Computed values

Within GGA-PBE, HfZr<sub>2</sub>SiO<sub>8</sub> in #82 is found to have a computed direct gap E<sub>g</sub>,dir of 4.220 eV.

Within GLLB-SC, GeSi4C5 in Cm is found to have a computed direct gap E<sub>g</sub>,dir of 3.120 eV.

Within GGA-PBE, ordered AlAs<sub>0.5</sub>P<sub>0.5</sub> in #156 (under biaxial strain of +3% in the (10-10) plane) is found to have a computed direct gap E<sub>g</sub>,dir of 1.603 eV.

Within GGA-PBE, ordered Mg<sub>0.375</sub>Zn<sub>0.625</sub>O in #8 is found to have a computed direct gap E<sub>g</sub>,dir of 1.673 eV.